First-principles data

We ran HSE06 ΔSCF on r²SCAN+rVV10 geometries on a surface Ga atom (bonded to 3 F and 3 O; 1.5 Å below the adsorbate-free surface's top heavy atom) beside reacted HfCl4 (split into Cl3Hf (on F and Ga) and Cl (on Ga)) on fluorinated β-Ga2O3(010) slab with terminal F at 2.9 per nm² and bridging F at 8.7 per nm² (coverage 0.73 per nm²) (remark: its lab check passed, but had no case like this; the surface is metastable, as it has a lower form; other products may be lower) and found that its core-level Ga 2p3/2 binding-energy shift (relative to the substrate's own line) is -0.21 eV. When a surface Ga atom (bonded to 3 N, and to F of the adsorbate; 0.2 Å above the adsorbate-free surface's top heavy atom; one of 3 alike) beside reacted NF3 (split into N2 (with N from the slab, on Ga) and 3 × F (on Ga)) on bare GaN (10-10) substrate (coverage 1.01 per nm²) is calculated with HSE06 ΔSCF on r²SCAN+rVV10 geometries (remark: its lab check passed, but had no case like this; other products may be lower), the core-level Ga 2p3/2 binding-energy shift (relative to the substrate's own line) is 0.91 eV. When a surface Ga atom (bonded to 3 O, and to N of the adsorbate; 1.3 Å below the adsorbate-free surface's top heavy atom) beside the adsorbed product of the step O-Sn(NMe2)3* + H2O → O-Sn(NMe2)2(OH)* + HNMe2 (earlier: Sn(NMe2)4 binds at O-H and loses NMe2 as HNMe2) on amorphous InGaZnO4 with 6.9 OH groups/nm² (coverage 0.86 per nm²) is calculated with r²SCAN ΔSCF on r²SCAN+rVV10 geometries (remark: its lab check passed, but had no case like this; one small patch, and a learned potential made the glass; the surface is metastable, as it has a lower form; the product may have lower forms), the core-level Ga 2p3/2 binding-energy shift (relative to the substrate's own line) is 0.32 eV, the initial-state part of the Ga 2p3/2 shift (relative to the substrate's own line) is 0.13 eV and the final-state (screening) part of the Ga 2p3/2 shift (relative to the substrate's own line) is 0.19 eV. When a surface Ga atom (bonded to 2 As, and to F and N of the adsorbate; 0.2 Å below the adsorbate-free surface's top heavy atom) beside reacted NF3 (split into FN (on As and Ga) and 2 × F (on Ga)) on bare GaAs (110) substrate (coverage 0.74 per nm²) is calculated with HSE06 ΔSCF on r²SCAN+rVV10 geometries (remark: its lab check passed, but had no case like this; other products may be lower), the core-level Ga 2p3/2 binding-energy shift (relative to the substrate's own line) is -0.05 eV.